Formula & Space group & System & Theory & Remark & Result \\
\hline
amorphous In-Ga-Zn oxide (In:Ga:Zn = 3:1:1) & - & O atom (bonded to 2 In and 2 Zn; 3.37 Å from the defect) at interstitial H (charge +1; as a hydroxyl; nearest metals In at 2.4 Å, In at 2.8 Å, Zn at 2.8 Å, In at 2.8 Å and In at 2.9 Å) & r²SCAN & such values missed their lab check; a learned potential made the glass & quadrupole coupling C_Q of ¹⁷O -3.33 MHz; field-gradient asymmetry η 0.69 \\
a-InGaZnO$_4$ & - & O atom (bonded to 1 In, 1 Ga and 1 Zn; 3.69 Å from the defect) at interstitial H (charge +1; as a hydroxyl; nearest metals Zn at 2.2 Å, Ga at 2.3 Å, In at 2.4 Å, In at 2.6 Å and Zn at 2.7 Å) & r²SCAN & not checked against measurements; a learned potential made the glass; without the cell's charged background, about 0.2 eV higher per unit of positive charge; with the core hole its sign may differ & initial-state O 1s binding-energy shift (relative to its element's mean in the defect-free film) 0.24 eV; initial-state O 1s binding-energy shift (relative to the same atom without the defect) 0.20 eV \\
OH-terminated α-cristobalite SiO$_2$(101) bearing 4.9 single Si–OH groups per square nanometer & - & Cl atom (in BCl2; bonded to B; one of 2 alike) of the adsorbed product of the step O-H* + BCl3 → O-BCl2* + HCl, θ = 0.61 nm⁻² & PBEsol ΔSCF on r²SCAN+rVV10 geometries & its lab check passed, but had no case like this; the product may have lower forms & core-level Cl 2p3/2 binding energy (from the vacuum level of the adsorbate-free surface, calibrated to one measured line) 205.88 eV \\
CCCH$_2$CH(O)O(a) → CCCH$_2$CHO(a) + O(a) on the W(110) facet & - & - & RPBE//rev-vdW-DF2 & - & activation barrier from the adsorbed reactant 0.52 eV \\
B-Ta$_2$O$_5$ & - & Sc dopant on a Ta site (ScTa) & DD-RSH-CAM & - & zero phonon line (electron capture at charge -1) 3.59 eV; relaxation energy (electron capture at charge -1) 1.85 eV; mean phonon energy (electron capture at charge -1) 53 meV; lower bound on the Huang Rhys factor (electron capture at charge -1) 34.7; classical barrier to nonradiative capture (electron capture at charge -1) 0.41 eV; emission peak if radiative (electron capture at charge -1) 1.74 eV \\
CHF$_3$ adsorbed on the clean α-Al$_2$O$_3$(0001) surface & - & molecularly adsorbed at 0.73 per nm² & r²SCAN+rVV10 & not checked against measurements & adsorption energy (negative if bound) -0.84 eV \\
2H-WS2 & P63/mmc & C on S's site next to a vacancy of W, 2H polytype, at the measured lattice, charge -2, atom: C with 2 S at 1.79 Å and 2 W at 2.13 to 2.25 Å, part of the defect & r²SCAN & - & Bader charge of C (ground state) -0.66 e \\
BAs & F$\bar{4}$3m & tensile axis ∥ [100], all other σ$_{ij}$ = 0 & HSE06 on r²SCAN geometries & on a coarse k-mesh that may miss the band edges & band gap (at r2SCAN's highest stress) 0.00 eV \\
oxygen-deficient Ca-doped rutile TiO$_2$ (1 Ti-site Ca and 1 O vacancy in 12 f.u.) & - & lowest-energy configuration found, zero stress, space group Pm & r²SCAN+rVV10 & not checked against measurements; the rutile cell is partly reconstructed; the rutile cell can't hold a distortion that may lower it & effective coordination number of Ca 4.7; largest displacement of Ca from its ideal site 0.84 Å; largest displacement of O from its ideal site 0.29 Å \\
isolated Br⁰–Y⁰ atom pair & - & lowest-energy electronic solution found, classical scattering integral over the repulsive part of the pair potential, energy as E$_{CM}$ & scalar-relativistic MP2 & not checked against measurements; less sure, as one determinant describes the pair poorly & momentum-transfer cross section (at 100 eV) 4.93 Å²; momentum-transfer cross section (at 300 eV) 2.96 Å²; momentum-transfer cross section (at 1000 eV) 1.53 Å²; momentum-transfer cross section (at 3000 eV) 0.809 Å² \\
amorphous In-Ga-Zn oxide (In:Ga:Zn = 3:1:2) & - & Zn atom (bonded to 4 O; 2.90 Å from the defect) at interstitial H (charge -1; as a hydroxyl; nearest metals Zn at 2.3 Å, Zn at 2.5 Å, In at 2.8 Å, In at 2.8 Å and Zn at 2.9 Å) & LAK on r²SCAN geometries & such values missed their lab check; a learned potential made the glass; it may ionize in a larger cell; metals trap two of the electrons, and in HSE06 such forms are almost never as stable as charge +1 & quadrupole coupling C_Q of ⁶⁷Zn -14.7 MHz \\
wurtzite GaN co-doped with Mg (16.7% of cation sites) and Ti (16.7% of cation sites) & - & (0001)-oriented film at 0% biaxial strain, single Ga$_{32}$Mg$_8$Ti$_8$N$_{48}$ special quasirandom structure & r²SCAN+rVV10 & - & mean Born effective charge of Ga (perpendicular to c) 2.73 e; mean Born effective charge of Ga (along c) 2.84 e; mean Born effective charge of Mg (perpendicular to c) 1.91 e; mean Born effective charge of Mg (along c) 2.08 e; mean Born effective charge of Ti (perpendicular to c) 3.51 e; mean Born effective charge of Ti (along c) 3.79 e \\